aqueous [NbCl6]⁻, octahedral, singlet / B3LYP-D4/C-PCM with no outer waters / bond distance R(Nb–Cl) 2.380 angstrom